DFT results

transition-state theory on ωB97M-V//r²SCAN+rVV10 run on OH-terminated amorphous SiO2 (4.1 OH nm⁻²), reaction O-H* + Ru(tmm)(CO)3 → O-Ru(CO)3(tmm·H)* (Ru(tmm)(CO)3 = tricarbonyl(trimethylenemethane)ruthenium) at a full inhibitor layer of HCOOH (bound by HCOOH + OH* → CHO2* + H2O; 4.1 per nm²), less one molecule per cell,, at a gas pressure of 10 Pa, in a 1.45 nm² simulation cell (remark: not checked against measurements; one patch of a glass that a learned potential made; the product can fall back, so it assumes a further step that takes 1 s; the slab has a lower form; with estimated vibrations) finished: log10 of the site-normalised net rate (s⁻¹) at 150 °C, parallel reactions not considered = -11.8, log10 of the site-normalised net rate (s⁻¹) at 250 °C, parallel reactions not considered = -12.3, log10 of the site-normalised net rate (s⁻¹) at 350 °C, parallel reactions not considered = -12.6